Calculated properties

In2O3 in Ia-3, bixbyite-type structure, in shear on (011) along [11-1], other stresses relaxed by RPBE (remark: not checked against measurements; earlier instabilities weren't tested) → engineering shear strain at the peak stress 22.8 %
hafnium dioxide in #29, polar orthorhombic structure, axes b < c < a, in shear on (001) along [100], other stresses relaxed by r2SCAN (remark: not checked against measurements; the functionals may not fail in the same way; the crystal gives way abruptly) → engineering shear strain at the peak stress 7.4 %
trinickel aluminide in #221, L12 structure, in shear on (111) along [1-10], other stresses relaxed by r2SCAN (remark: not checked against measurements) → engineering shear strain at the peak stress 14 %
moly disilicide in #180, C40 structure, in shear on (11-21) along [1-100], other stresses relaxed by PBEsol (remark: not checked against measurements; treated as a metal, though r2SCAN gives it a small gap) → engineering shear strain at the peak stress 21 %